DFT results

Calculations on TiCo2 (space group Cmmm) with DFT (r2SCAN) (remark: doubtful) yield a density of states within about 0.2 eV of the Fermi energy of 0.738 states/eV per atom, a spin polarization near the Fermi level of -60.87 % and a largest on-site spin moment of 1.049 Bohr magnetons.
With WC, we obtain for HfRuSi (space group P-62m) a density of states within about 0.2 eV of the Fermi energy of 0.430 states/eV per atom.